r2SCAN gives orthorhombic vanadium gallium carbide V3GaC (Cmcm) a density of 6.49 g/cm³, an energy above competing phases of 15 meV/atom, a cohesive energy of 5.38 eV/atom and a states at Fermi level of 0.54 per eV per atom.